Formula, Space group, Case, Method, Remark, Result
chalcopyrite zinc tin arsenide, -, "substitutional Au on the Zn site (Au_Zn), 1 in 8", r2SCAN+rVV10, -, energy of substitution 1.3 eV
tetragonal intermetallic Ta5VMo4, P4/mmm, "(110) face, 9.0 Å film", HSE06, -, workfunction 4.8 eV
hexagonal intermetallic Au2Ga2Sn, P6_3/mmc, "(0001) face, 6.4 Å film", rev-vdW-DF2, doubtful, workfunction 4.4 eV
tetragonal barium hafnium nitride BaHfN2, P4/nmm, "substitutional Ta on the Hf site (Ta_Hf), 1 in 8", RS-DDH, -, calculated E_gap (HOMO-LUMO) 0.000 eV
trigonal Ge2 Si1, P31m, "substitutional Mn on the Si site (Mn_Si), 1 in 12", r²SCAN, -, cell length a 6.821 Å; c lattice constant 6.527 Å; mean distance between the dopant and its 4 nearest neighbours 2.441 Å; relative change in volume per atom 0.617 %
trigonal Al1 As1 Ga1 P1, P3m1, "(11-20) face, 5.9 Å film", MS2, -, EA 4.5 eV
tetragonal intermetallic FeCo4Al3, P4/mmm, -, r²SCAN, -, S-wave velocity of the polycrystalline material 4.356 km s⁻¹; Debye temperature (elastic) 638.0 K
rhombohedral magnesium zinc oxide MgZn6O7, R3m, "neutral interstitial H (H_i), 42-atom cell, from the pure elements", HSE06, doubtful: it includes the strain energy of another functional's geometry, formation enthalpy 1.7 eV
orthorhombic S1 Se1 W1, Pnnm, "nanosheet, 2 layers", r2SCAN+D3(BJ), -, cleaving energy 0.5 J/m^2
orthorhombic magnesium cadmium sulfide MgCdS2, Pna2_1, -, PET-OMat-S (machine-learned potential), -, enthalpy of formation -1.0 eV/atom
orthorhombic intermetallic LaCuAl3, Fmm2, -, r²SCAN, -, V/N 20 Å³ per atom
monoclinic gallium aluminum nitride GaAl2N3, C2/m, "(100) face, 6.2 Å film", HSE06, -, EA 2.4 eV